First-principles data

Formula & System & Functional & Result \\
\hline
intermediate of the gas-phase ligand exchange Nb((CH3)3CN)(N(CH3)2)3 + AlH(CH3)2 → NbH((CH3)3CN)(N(CH3)2)2 + Al(N(CH3)2)(CH3)2 & singlet, with both the old and the new bonds & ωB97X-D3(BJ) & aluminum–nitrogen distance for the bond that the reaction forms 1.94 Å; Mayer bond order (MBO) of the Al–N bond created during the reaction 0.58 \\
the intermediate in the aqueous cleavage of the Al-N bond of AlCl2(H2O)-NHAl(OH)2(H2O) (a cluster model of AlN) by F⁻ & 3 further explicit waters, etchant at 1 mol/L, a path on which the metal first binds the new group; at this point: with the bond whole and a new group other than water on the metal & B3LYP-D4/C-PCM & Al–N distance to the leaving group 1.998 Å; d(Al–F) of the new bond 1.753 Å; angle between the newly bound group and the leaving group at the reaction center 177 ° \\